DFT results

Calculations on ordered Ga0.6Al0.4As0.6P0.2Sb0.2 (space group C2, monoclinic) with B1WC (remark: doubtful: it includes the strain energy of another functional's geometry) yield an energy of mixing from Ga3Al2P4Sb and Ga3Al2As4Sb in the Imm2 structure of 3.226 meV/atom.